Calculated properties

La(C₃H₃O₄)(H₂O)₈²⁺ (aq), tricapped trigonal prismatic, singlet, ligand bound by 1 carboxyl O, protonated at carboxyl O; ligand, in any protonation state: malonate | B3LYP-D4/C-PCM with no outer waters | highest harmonic wavenumber 3839 cm-1
bare TiN (100) substrate, surface N atom (bonded to 5 Ti, and to Ti of the adsorbate; level with the adsorbate-free surface's top heavy atom) beside the adsorbed product of the step Ti(OiPr)4 → Ti(OiPr)3* + OiPr*, surface coverage 0.86 nm⁻² | RPBE ΔSCF on r²SCAN+rVV10 geometries (remark: its lab check passed, but had no case like this; not fully relaxed in its magnetic state; the product may have lower forms; the hole is probably overscreened in this small cell) | core-level N 1s binding energy (from the Fermi level, calibrated to one measured line) 397.50 eV | core-level N 1s binding-energy shift (relative to the substrate's own line) 0.29 eV
C_Si defect near the SiO₂/4H-SiC interface, polar-face model 3, 3.8 Å into the 4H-SiC from interface 2, the C face, (000-1), of 4H-SiC against SiO2, at a site bonded to 4 C, Fermi level at the VBM of 4H-SiC, against graphite and Si | HSE06 (remark: one site in one model; not checked against measurements) | formation energy (charge 0) 3.94 eV
bilayer of WSiGeN4 (N-Si-N-W-N-Ge-N from the bottom) on MoSi2N4 midway between AbBcBbA BaAcAaB and AbBcBbA CbBaBbC stacking, site order bottom to top, uppercase = anion, coherently strained layers | HSE06-D3(BJ) on r²SCAN+rVV10 geometries (remark: not checked against measurements; sensitive to the layer spacing, which this method didn't relax) | energy relative to AbBcBbA BaAcAaB stacking 53.95 meV per unit cell